{"formula": "LaFe2B6", "sg": "Immm", "xc": "r2SCAN", "principal component of the electric field gradient at the lanthanum site [×10²¹ V/m²]": 16.7, "La-site field-gradient asymmetry parameter": 0.26, "La NQCC (absolute value) [MHz]": 83.3, "highest ν_NQR(La) [MHz]": 17.7, "principal component of the electric field gradient at the iron site [×10²¹ V/m²]": -4.65, "Fe-site field-gradient asymmetry parameter": 0.91}
{"formula": "Zr₆C₂N", "sg": "No. 162", "xc": "r2SCAN", "plasma frequency ωp [eV]": 3.15, "Fermi velocity vF (rms) [×10⁵ m/s]": 3.12, "ρλ [×10⁻¹⁶ Ω m²]": 17.1, "lowest plasma frequency ωp [eV]": 2.67, "maximum Drude plasma frequency [eV]": 3.36, "product of resistivity and electron mean free path along the most favourable axis [×10⁻¹⁶ Ω m²]": 15.7}
{"formula": "SnIrTi₆", "sg": "No. 200", "xc": "r2SCAN", "net magnetization [μB/atom]": 0.00}
{"formula": "TiCuKSe₃", "sg": "No. 11", "xc": "r2SCAN", "volume per atom [Å³ per atom]": 23.4}
{"formula": "MoCoSr₂O₆", "sg": "No. 14", "xc": "r2SCAN+U", "mean local plus induced spin moment per Co atom [Bohr magnetons]": 3}
{"formula": "TaRbS₃", "sg": "No. 11", "xc": "r2SCAN+SOC", "valence-band spin-splitting energy [meV]": 0.00, "linear-in-k valence-band spin-splitting parameter [eV Å]": 0.00, "conduction band spin-splitting energy [meV]": 0.00, "coefficient α of the linear-in-k spin splitting in the conduction band [eV Å]": 0.00}
{"formula": "C₁₆H₁₆Ag₂F₆N₂O₆S₄", "sg": "No. 2", "xc": "r2SCAN+rVV10", "pressure coefficient of the band gap dE_g/dP [meV/GPa]": -80.2, "theoretical ∂Eg/∂(ln V) [eV]": 1.22, "theoretical logarithmic volume derivative of the minimum direct bandgap [eV]": 1.22, "K [GPa]": 15.2}
{"formula": "MnCo5Ga6", "sg": "Immm", "xc": "r2SCAN", "bulk modulus K [GPa]": 165}
{"formula": "URb₃Sb₃Se₈", "sg": "No. 166", "xc": "r2SCAN+rVV10 shifted to the HSE06 gap", "long-wavelength index of refraction": 2.77, "high-frequency relative permittivity": 7.66, "real refractive index (589 nm)": 3.13, "birefringence Δn at long wavelengths": 0.373, "birefringence at 589 nm": 0.573, "direct absorption edge (α = 1 μm⁻¹) [eV]": 2.22}
{"formula": "TiYGe₄", "sg": "No. 38", "xc": "r2SCAN", "principal component of the electric field gradient at the yttrium site [×10²¹ V/m²]": 2.26, "Y-site field-gradient asymmetry parameter": 0.47, "principal component of the electric field gradient at the titanium site [×10²¹ V/m²]": -1.49, "Ti-site field-gradient asymmetry parameter": 0.84, "Ti NQCC (absolute value) [MHz]": 8.88, "highest ν_NQR(Ti) [MHz]": 1.76}
{"formula": "CrMnTeO₆", "sg": "No. 15", "xc": "r2SCAN+U", "ratio of bulk to shear moduli (K/G)": 2.14, "longitudinal acoustic velocity [km s⁻¹]": 6.52, "speed of sound (transverse waves) [km s⁻¹]": 3.50, "mean sound speed [km s⁻¹]": 3.91, "characteristic Debye temperature Θ [K]": 528, "minimal lattice thermal conductivity (k_min) [W/m-K]": 1.5}
{"formula": "Nb₃CP", "sg": "No. 63", "xc": "r2SCAN", "interband part of Im ε(ω) at a photon energy of 0.5 eV": 87, "interband part of Im ε(ω) at a photon energy of 0.75 eV": 54, "interband part of Im ε(ω) at a photon energy of 1 eV": 44, "interband part of Im ε(ω) at a photon energy of 1.25 eV": 34, "interband part of Im ε(ω) at a photon energy of 1.5 eV": 23, "interband part of Im ε(ω) at a photon energy of 2 eV": 20}